{"formula": "melt-quenched amorphous 75.8HfO2·24.2Nb2O5", "xc": "r²SCAN+rVV10", "remark": "a learned potential made the glass", "mass density ρ_m [g/cm3]": 7.20}
{"formula": "melt-quenched amorphous 75TiO2·25Ta2O5", "xc": "r²SCAN+rVV10", "remark": "a learned potential made the glass", "mass density ρ_m [g/cm3]": 5.65}
{"formula": "melt-quenched amorphous Ag17Ge47Te31Se5", "xc": "r²SCAN+rVV10", "remark": "a learned potential made the glass", "dens. [g/cm3]": 6.066, "elastic modulus (E) [GPa]": 41.769, "mean coordination": 4.017, "average bond distance [Å]": 2.688, "ΔE_form [eV per atom]": 0.074}
{"formula": "melt-quenched amorphous 37Al2O3·63SiO2", "xc": "r²SCAN+rVV10", "remark": "a learned potential made the glass", "mass density ρ_m [g/cm3]": 2.67}
{"formula": "a-Co49Fe40Hf11", "xc": "DFT (r2SCAN)", "remark": "a learned potential made the glass", "mass density ρ_m [g/cm3]": 9.45}
{"formula": "amorphous Zr85Ba15 oxynitride with 20% N", "xc": "r²SCAN+rVV10", "remark": "a learned potential made the glass", "mass density ρ_m [g/cm3]": 5.56}
{"formula": "amorphous Si71Al23Y6 oxide", "xc": "r²SCAN+rVV10", "remark": "a learned potential made the glass", "dens. [g/cm3]": 2.499, "elastic modulus (E) [GPa]": 73.141, "mean number of nearest neighbours around a cation": 4.163, "average bond distance [Å]": 1.716, "ΔE_form [eV per atom]": -3.046}
{"formula": "amorphous As29Ge22Sb10Te39", "xc": "r²SCAN+rVV10", "remark": "a learned potential made the glass", "dens. [g/cm3]": 5.389, "elastic modulus (E) [GPa]": 26.192, "mean coordination": 2.877, "average bond distance [Å]": 2.636, "ΔE_form [eV per atom]": 0.067}
{"formula": "melt-quenched amorphous W50Si11N39", "xc": "DFT (r2SCAN)", "remark": "a learned potential made the glass", "mass density ρ_m [g/cm3]": 12.8}
{"formula": "melt-quenched amorphous 30.5PbO·17.9ZnO·5.3La2O3·46.3TeO2", "xc": "r²SCAN+rVV10", "remark": "a learned potential made the glass", "mass density ρ_m [g/cm3]": 6.43}
{"formula": "amorphous Si69La21Al10 oxynitride with 50% N", "xc": "r²SCAN+rVV10", "remark": "a learned potential made the glass", "mass density ρ_m [g/cm3]": 3.83}
{"formula": "melt-quenched amorphous 63.9Al2O3·36.1HfO2", "xc": "r²SCAN+rVV10", "remark": "a learned potential made the glass", "dens. [g/cm3]": 4.892, "elastic modulus (E) [GPa]": 150.990, "mean number of nearest neighbours around a cation": 4.965, "average bond distance [Å]": 1.891, "ΔE_form [eV per atom]": -3.345}